Computed values

At the level of a mean-field microkinetic model on rev-vdW-DF2 (worse than guessing on published processes), Mo-on-Mo(111) thermal ALD with a Mo(C5H5)(allyl)(CO)2 dose ahead of each N2H4 dose (doses: 10 Pa for 2 s then 100 Pa for 10 s, with 5 s purges) (remark: this model missed its lab check; the precursor already loosens a ligand as it lands; the model has no sink for the precursor's carbon, so any that stays limits growth; saturation is unsure, as dense layers rebuild the surface; no growth of Mo, with solid Mo2C favoured; that may be false, as this functional puts deposition too far uphill) shows a net areal density of Mo atoms added per cycle at 300 °C of 0.00 atoms/nm².